Simulation summary

We ran r2SCAN on AmEuO4 (R-3m) and found that its D(E_F) with spin-orbit interaction is 0.34 per eV per atom.
When NiAu2AlO6 (C2/c) is calculated with r2SCAN+U, the electron effective mass is 3.40 m₀.
When Li2PaRuO6 (R-3) is calculated with HSE06, the computed energy band gap is 2.35 eV.
When GaNi8Sc3 (R3m) is calculated with r2SCAN, the occupation n_4p per Ga atom is 2.6 and the band center ε_4p − E_F of occupied Ga states is -3.82 eV.
We ran GW (G₀W₀@r2SCAN) on Ag2HgI4 (I-4) and found that its Z_VBM is 0.77 and its quasiparticle weight at the conduction band minimum is 0.80.
We ran HSE06 on B4CuO10Y2 (P21/c) and found that its maximum absolute local magnetic moment on Cu (atomic-sphere integration) is 0.75 μ_B.
We ran r2SCAN on BaPd5Si2 (Immm) and found that its mean Bader effective charge Q_B of Ba is 1.29 e, its mean Bader effective charge Q_B of Pd is -0.51 e and its mean Bader effective charge Q_B of Si is 0.63 e.
When YTaFe4 (F-43m) is calculated with r2SCAN, the plasma frequency is 3.63 eV, the rms electron group velocity at E_F is 3.60 ×10⁵ m/s, the electrical resistivity times electron MFP is 14.1 ×10⁻¹⁶ Ω m² and the spin polarisation of the current is 23 %.